Computed values

## aqueous [Pb(C2H7NO)2(H2O)]²⁺, roughly square pyramidal, singlet, ligand bound by 2 alcohol OH and 2 amine N, protonated at coordinated alcohol O ×2; ligand, in any protonation state: ethanolamine
ωB97M-V/SMD//B3LYP-D4 with no outer waters results
lowest Pb–N_amine Wiberg bond index: 0.36
max WBI(Pb–N_amine) to the ligand: 0.40
lowest Wiberg bond order from Pb to the ligand's alcohol OH: 0.18
highest Wiberg bond order from Pb to the ligand's alcohol OH: 0.21
WBI(Pb–OH₂): 0.14

## Al3Sc (Pm-3m), L12 structure, in compression along [110], other stresses relaxed
r2SCAN results
lowest phonon frequency at 12% compressive strain (small-supercell wavevectors, translational modes excluded, negative if imaginary): 3.72 THz
lowest phonon frequency at 16% compressive strain (small-supercell wavevectors, translational modes excluded, negative if imaginary): 2.01 THz

## Co(CO)3(NO) adsorbed on Si-terminated CoSi2(111) precovered with 2.7 N(CH3)2 per nm², 1.12 nm² cell
rev-vdW-DF2 results
Bader net charge Q_ads: -0.15 e
adsorption-induced work function change: 0.33 eV
ω_max of the adsorbate (harmonic): 2044 cm⁻¹

## reaction ZrI4* + SiI3* → ZrI3* + SiI4* on Si-terminated ZrSi2(021) (axes c < a < b)
rev-vdW-DF2 results
remark: this method puts whole depositions too far uphill
reaction energy for separately adsorbed reactants and products: 0.20 eV

## ordered AlSb0.75As0.25 (P-43m, cubic), Fe_Al, atomically ordered alloy
DD-RSH-CAM results
remark: this method missed its lab check on levels
ZPL energy for electron capture by the 0 charge state: 1.25 eV
lattice relaxation energy for electron capture by the 0 charge state: 0.10 eV
PL band maximum ħω_max for radiative capture of a CBM electron in charge state 0: 1.15 eV
PL band width W(300 K) for electron capture by the 0 state: 0.17 eV

## Ru-doped Σ9 (114)[1-10] symmetric tilt grain boundary in bcc W, areal solute density 1.17 atoms/nm²
PBEsol results
remark: the same calculation in r2SCAN missed its lab check
segregation energy at the most stable site, relative to the most stable site in bulk W (negative = bound): -1.42 eV

## reaction Hf(CH3O)(MeCp)(CH3)* → Hf(MeCp)(CH3)* + CH3O* on Si-terminated HfSi(210) (axes b < c < a)
harmonic transition-state theory on r2SCAN+rVV10//rev-vdW-DF2 results
remark: the same calculation in rev-vdW-DF2 missed its lab check on barriers
log10(kf/s⁻¹) at 200 °C: -2.2
log10(kf/s⁻¹) at 300 °C: 0.4
log10(kf/s⁻¹) at 400 °C: 2.3
log₁₀(k_−1/s⁻¹), reverse step, per site with θ = 1 for each reacting adsorbate, T = 300 °C: 5.4

## wurtzite Al0.67Sc0.33N(0001) film sandwiched between two W(110) electrodes under short-circuit boundary conditions, 8 cation planes thick, ordered alloy with zigzag chains of the rarer cation, bcc W strained to fit the film, abrupt single-domain model, with 2/3 N added for each outermost cation at its top interface, polarized away from the top interface, at the interface that the polarization points toward
r2SCAN+rVV10 results
remark: not checked against measurements; an electrode reconstructed
number of contacts from film Sc to electrode W, normalized by interface area: 18.1 per nm²
shortest distance from a film scandium atom to an electrode tungsten atom: 2.80 Å
mean contact distance d(Sc_film–W_electrode): 3.53 Å

## product complex of the gas-phase ligand exchange AlH(CH3)2 + Al(N(CH3)2)3 → Al(N(CH3)2)(CH3)2 + AlH(N(CH3)2)2, singlet state
ωB97X-D3(BJ) results
S − ΣS(free reactants) at 298 K, 1 bar: -213.0 J/(mol K)
Al–N bond length (additional bond between the reactants): 1.96 Å
Mayer bond order of the additional Al–N bond between the two reactants: 0.62
q_Hirshfeld (first reactant fragment): -0.16 e

## monoclinic hafnium oxide (P2_1/c, monoclinic), Vac_O–S_O center, first O site 3-coordinate by Hf, mean 2.08 Å, second O site 3-coordinate by Hf, mean 2.08 Å, spin-only moments 0 μB (charge +2) and 1 μB (charge +1), charge +1 in a higher-lying local minimum
r2SCAN results
remark: it has rearranged away from the named sites; such barriers missed their lab check, and real ones can be far lower
Eb (Marcus), electron capture, q = +2: 0.00 eV

## H diffusing inward at the Si-terminated hexagonal MoSi2(10-11) surface, at 9.8 H nm⁻² (7 in the cell), for the most weakly bound adatom with the others left on the surface: lowest-energy surface site → lowest-energy site down to 2.15 Å, tunneling ignored
rev-vdW-DF2 + harmonic transition-state theory results
remark: not checked against measurements
lg(k/s⁻¹) at 200 °C: -0.9
lg(k/s⁻¹) at 300 °C: 1.5
lg(k/s⁻¹) at 400 °C: 3.2

## SiO2 on the (0001) and (000-1) surfaces of 4H-SiC, C atom (bonded to 3 Si at 1.86 to 1.95 Å and 1 P at 1.89 Å; bonded to the added P; 1.4 Å into the 4H-SiC from the interface at the Si face (0001) of 4H-SiC) at a Si dangling bond (backed by three C) with P in place of the Si (charge 0; 0.6 Å into the 4H-SiC from the interface at the Si face (0001) of 4H-SiC) in a stack
PBEsol ΔSCF on HSE06 geometries results
remark: atoms' shifts narrowly missed their lab check; one small model of the interface
C 1s core-level shift relative to the mean binding energy inside defect-free 4H-SiC: 0.48 eV
C 1s core-level shift in the initial-state approximation, relative to the average for atoms inside the 4H-SiC in the absence of the defect: 0.53 eV
C 1s CLS, final-state part (ref. mean line inside defect-free 4H-SiC): -0.05 eV